DFT results

α-quartz germania, Y–Y complex (YGe–YGe), lowest-energy configuration for each charge state; DFT-HSE06 (remark: depends on the cell's size; not checked against measurements); P_min (q = 0), lowest principal value of the elastic dipole tensor Pij (P > 0 for expansion) 0.4 eV; median of the three elastic dipole tensor eigenvalues for the defect with charge 0 (positive when the crystal tends to expand) 6.2 eV; P1 in the 0 charge state (elastic dipole principal values ordered P1 ≥ P2 ≥ P3, positive for dilatation of the crystal) 10.1 eV
wurtzite gallium nitride (space group P63mc, No. 186), F–Be complex (F_i–Be_Ga), lowest-energy configuration for each charge state; DFT-HSE06 (remark: not checked against measurements); lowest principal value of the elastic dipole tensor for q = -1, EF = E_VBM (positive = expansive) -2.4 eV; middle principal elastic dipole moment at charge -1, Fermi level at VBM (sign convention: positive expands the crystal) -0.6 eV; most positive principal value of the elastic dipole tensor for charge state -1, Fermi level pinned at the VBM (positive for an expansive defect) 19.4 eV
corundum (aluminum oxide), H–Ca complex (H_i–Ca_Al), lowest-energy configuration for each charge state; DD-r²SCAN (remark: the supercell may bias an open shell's anisotropy; not checked against measurements); lowest principal value of the elastic dipole tensor for q = +1, EF = E_VBM (positive = expansive) 18.0 eV; middle principal elastic dipole moment at charge +1, Fermi level at VBM (sign convention: positive expands the crystal) 25.2 eV; most positive principal value of the elastic dipole tensor for charge state +1, Fermi level pinned at the VBM (positive for an expansive defect) 30.4 eV
m-zirconium dioxide, Mg–Mg complex (MgZr–MgZr), lowest-energy configuration for each charge state; DFT-HSE06 (remark: not checked against measurements); lowest principal value of the elastic dipole tensor for q = -2, EF = E_VBM (positive = expansive) -8.8 eV; middle principal elastic dipole moment at charge -2, Fermi level at VBM (sign convention: positive expands the crystal) -5.5 eV; most positive principal value of the elastic dipole tensor for charge state -2, Fermi level pinned at the VBM (positive for an expansive defect) 6.2 eV
polar orthorhombic hafnia (space group Pca21, No. 29), Sr–N complex (SrHf–NO), lowest-energy configuration for each charge state; DD-r²SCAN (remark: not checked against measurements); lowest principal value of the elastic dipole tensor for q = +1, EF = E_VBM (positive = expansive) 18.4 eV; middle principal elastic dipole moment at charge +1, Fermi level at VBM (sign convention: positive expands the crystal) 26.1 eV; most positive principal value of the elastic dipole tensor for charge state +1, Fermi level pinned at the VBM (positive for an expansive defect) 35.8 eV